Calculated properties

N dangling bond bonded to two Si, close to the interface of Si3N4 on polar GaN faces, 4.6 Å deep in a-Si3N4 on N-face GaN (000-1), interface 2 / TASK (remark: one site in one model; the glass itself may hold the carrier; the same calculation in HSE06 missed its lab check) / thermodynamic charge transition level ε(0/-1) referenced to the GaN valence band maximum: 0.82 eV
a-SiO2 with an areal fluorine density of 4.1×10¹⁴ cm⁻², etch step (*O)SiF3 + Cl(g) → *O• + SiClF3(g) (Cl• breaking the last Si-O back bond, from the Si side; once the site has reacted with 2 HF), one Si at the site coordinated before the step to F at 1.56, 1.57 and 1.57 Å and O at 1.60 Å, 1.45 nm² simulation cell / HSE06-D3(BJ)//r²SCAN+rVV10 with a ωB97M-V cluster correction (remark: r2SCAN+rVV10 missed its lab check on barriers; one patch of a glass that a learned potential made; one site of one small amorphous model; semilocal DFT tends to lower or remove radicals' barriers; the surface is metastable, as it has a lower form) / activation energy from the adsorbed state: 1.64 eV / reverse activation energy from the adsorbed products: 0.37 eV / overall activation energy with desorption included, taken as the largest climb from any state to a later one: 1.82 eV
the reaction ZrI4* + H* → ZrI3* + HI* on Al-terminated D023-ZrAl3(110) / r²SCAN+rVV10//rev-vdW-DF2 (remark: this method puts whole depositions too far uphill) / ΔE_r (each adsorbed species calculated separately): 2.13 eV
amorphous In-Zn-O with In:Zn = 1:1, O atom (bonded to 2 In and 1 Zn; 3.61 Å from the defect) at an O vacancy holding one H (charge -1; as H on metal; the missing O was bonded to 1 In and 2 Zn; nearest metals Zn at 1.7 Å, In at 1.9 Å, Zn at 2.0 Å, Zn at 3.1 Å and Zn at 3.4 Å) / HSE06 on r²SCAN geometries (remark: such values missed their lab check; a learned potential made the glass; it may ionize in a larger cell; metals trap two of the electrons, and in HSE06 such forms are almost never as stable as charge +1) / oxygen-17 quadrupolar coupling C_Q: 3.93 MHz
bare monoclinic ZrO2(-111), reaction SiH2Cl2 → SiH2Cl* + Cl* (dissociative adsorption), 1.33 nm² supercell / r²SCAN+rVV10 (remark: not checked against measurements) / reactant E_ad (negative for exothermic adsorption): -1.50 eV / final-state energy referenced to the separated reactants: -2.24 eV / energy of reaction from the separated reactants to the product, minimized over the sites tried: -2.62 eV
ordered ZnSe0.25S0.75 (No. 215), O_S defect, atomically ordered alloy, each species in equilibrium with its pure elemental phase / DFT-HSE06 (remark: not checked against measurements) / energy of defect formation with the Fermi level at the gap centre: -0.46 eV / most stable charge state with the Fermi level at midgap: 0.00 e / formation energy at the VBM for charge state 0: -0.46 eV
bilayer of WSiGeN4 (N-Si-N-W-N-Ge-N from the bottom) on MoSi2N4 sliding from AbBcBbA BaAcAaB to AbBcBbA CbBaBbC stacking, atomic planes listed from the bottom, A/B/C for anions, layers strained to share one in-plane unit cell / DFT (LDA) (remark: not checked against measurements) / peak interlayer shear stress (out of AbBcBbA BaAcAaB stacking): 1277 MPa
GaEt3 adsorbed on bare AlN(10-10), coverage 1.08 per nm², reacted: split into GaC4H10 (on Al and N) and C2H5 (on Al), 1 Ga-C bond opened / rev-vdW-DF2//r²SCAN+rVV10 (remark: not checked against measurements; other products may be lower) / ΔE_ads, reactive, from the gas phase (exothermic < 0): -2.75 eV
amorphous Ga-Zn-O with Ga:Zn = 5:1, Zn atom (bonded to 5 O; to 4 O without the defect; 2.55 Å from the defect) at interstitial H (charge +1; as a hydroxyl; nearest metals Ga at 2.4 Å, Zn at 2.5 Å, Zn at 2.5 Å, Ga at 2.6 Å and Ga at 2.8 Å) / HSE06 on r²SCAN geometries (remark: such values missed their lab check; a learned potential made the glass) / ⁶⁷Zn quadrupole coupling C_Q (eQV_zz/h): -26.4 MHz
amorphous multicomponent oxide with In, Ga and Zn cations in a mole ratio of 2:3:1, O atom (neighbours Ga at 1.86 Å (which has 3 O), Ga at 1.87 Å (4 O), In at 2.18 Å (5 O); 2.92 Å from the defect) at an O vacancy with one H 2.3 Å away (charge 0; as H on metal; the missing O was bonded to 2 Ga and 1 Zn; the metals nearest to the vacant site are Ga at 1.6 Å, Zn at 2.6 Å, Ga at 2.9 Å, Zn at 3.4 Å and Ga at 3.4 Å) / DFT-r2SCAN (remark: not checked against measurements; a learned potential made the glass; this form is never the stable one in HSE06) / contact hyperfine parameter for O-17: -84.0 MHz / principal ¹⁷O hyperfine coupling constant of smallest magnitude: -73.0 MHz / ¹⁷O HFC tensor principal value of intermediate magnitude: -74.0 MHz / ¹⁷O hyperfine principal value (largest in magnitude): -106 MHz
Cu(100), with half a layer of Cl in fourfold hollows (c(2×2)), recoil ejection of CuCl from the surface, outward-normal kick to the whole CuCl group incl. shared ligands, 8 Cu-Cu, 1 Cu-Cl and 3 Cl-Cu bonds to the surface, Cu 1.66 Å below the highest atom, 1.01 nm² cell, 0 K, single trajectory at 6.222 eV recoil / r²SCAN molecular dynamics / E_kin,⊥(CuCl) at t = 134.57 fs: 2.01 eV / E_kin,⊥(CuCl) at t = 162.53 fs: 1.53 eV / E_kin,⊥(CuCl) at t = 194.78 fs: 1.00 eV / E_kin,⊥(CuCl) at t = 236.71 fs: 0.51 eV / E_kin,⊥(CuCl) at t = 294.49 fs: 0.28 eV
ordered Ga0.125Al0.875N (No. 8), Re_Al defect, ordered alloy, Wyckoff position 4b, coordinated by 4 N at an average distance of 1.89 Å / DFT-r2SCAN / QTAIM charge of the Re atom with the defect in the +4 charge state: 2.42 e / QTAIM charge of the Re atom with the defect in the +3 charge state: 2.20 e / QTAIM charge of the Re atom with the defect in the +2 charge state: 1.96 e / QTAIM charge of the Re atom with the defect in the +1 charge state: 1.64 e / QTAIM charge of the Re atom with the defect in the 0 charge state: 1.25 e / QTAIM charge of the Re atom with the defect in the -1 charge state: 0.92 e
intermediate of the gas-phase reaction Mo(N(CH3)2)4 + cyclo[OSiH2OSiH2] → Mo(OSiH2OSiH2N(CH3)2)(N(CH3)2)3, singlet, with both the old and the new bonds; second reactant: a molecular model of a siloxane ring of two Si; surface modeled: silica / ωB97M-V//ωB97X-D3(BJ) (ωB97X-V for some structures) (remark: not checked against measurements) / relative enthalpy ΔH at 298 K (isolated reactants taken as zero): -86.8 kJ mol⁻¹
hydroxylated anatase TiO2 (001) facet with 4.7 singly coordinated OH groups per nm², surface Ti atom (bonded to 5 O, and to Br of the adsorbate; 1.6 Å below the adsorbate-free surface's top heavy atom; one of 4 alike) beside intact adsorbed HfBr4, θ = 0.78 nm⁻² / r²SCAN on r²SCAN+rVV10 geometries (remark: the real surface's full reconstruction is left out; less sure, as electrons probably drifted into a level that the hole pulls down) / Bader charge of Ti with the core hole (hole charge included): 2.03 e
rhombohedral LaAlO3 (R-3c), Si on Al's site next to a vacancy of O, in its lowest form at each charge / DFT-HSE06 (remark: rough, as the host's stress is far from linear; the pair may not be bound; not checked against measurements) / change in defect formation energy at -1.5% volumetric strain under hydrostatic deformation, charge state +3, Fermi level at the VBM: -24 meV / change in defect formation energy at +1.5% volumetric strain under hydrostatic deformation, charge state +3, Fermi level at the VBM: 13 meV / formation energy at +2% (001) biaxial strain relative to the unstrained crystal, charge state +3, Fermi level at the valence band maximum: 296 meV / ΔE_form (-1% strain, uniaxial stress ∥ [100], q = +3, E_F at VBM, most stable orientation): 212 meV / ΔE_form (+1% strain, uniaxial stress ∥ [100], q = +3, E_F at VBM, most stable orientation): 104 meV
divanadium nitride (No. 162), manganese diffusion via vacancies, substitutional on the V site, paired with a V vacancy, chemical potentials limited by the elemental phases or spontaneous vacancy formation, competing compounds neglected / RPBE on r²SCAN geometries (remark: the same calculation in r2SCAN missed its lab check; diffusion in real samples may be far faster) / activation energy for diffusion including vacancy formation in the vanadium-rich limit: 4.53 eV / activation energy for diffusion including vacancy formation in the nitrogen-rich limit: 3.25 eV